Simulation summary

crystal & case & theory & average in-plane Young's modulus of the sheet [N/m] \\
\hline
GeSe2 & sheet & PET-OMAD-S (machine-learned potential) & 64.14 \\
Tl2O & sheet & MACE-MPA-0 (machine-learned potential) & 27.25 \\